Calculated properties

hybrid DFT (HSE06) predicts that a lanthanum dopant on a zirconium site adjacent to a niobium dopant on a zirconium site in monoclinic zirconium dioxide (P2₁/c) (remark: the host may rearrange around La_Zr–Nb_Zr(+2)) has a trap level Et − Ev (2+/+) of 0.28 eV and a trap depth Ec − Et (2+/+) of 4.93 eV. DD-RSH-CAM gives Ba on Mg's site in BaMgO2 (P4/nmm) (remark: further charges may be stable) a trap level Et − Ev (2+/0) of 1.55 eV and a trap depth Ec − Et (2+/0) of 4.12 eV.